Calculated properties

Q: What does PBEsol give for cubic Ba2SnSbO6 in Fm-3m?
A: The Poisson's ratio (Hill average) is 0.256, the longitudinal speed of sound in a polycrystal is 6.069 km/s, the transverse speed of sound in a polycrystal is 3.478 km/s and the elastic Debye temperature is 470.8 K.

Task: estimate the vdW-DF3-opt2 result for cubic Sc3SnO in Pm-3m.
Answer: Poisson's ratio (Hill average) 0.349, longitudinal speed of sound in a polycrystal 5.448 km/s, transverse speed of sound in a polycrystal 2.624 km/s and elastic Debye temperature 340.4 K

Q: What does PBEsol give for cubic V6SnSb in Pm-3?
A: The Poisson's ratio (Hill average) is 0.334, the longitudinal speed of sound in a polycrystal is 5.956 km/s, the transverse speed of sound in a polycrystal is 2.971 km/s and the elastic Debye temperature is 406.2 K.

Q: What does PBEsol give for cubic ZrRh2 in Fd-3m?
A: The Poisson's ratio (Hill average) is 0.301, the longitudinal speed of sound in a polycrystal is 5.940 km/s, the transverse speed of sound in a polycrystal is 3.170 km/s and the elastic Debye temperature is 417.9 K.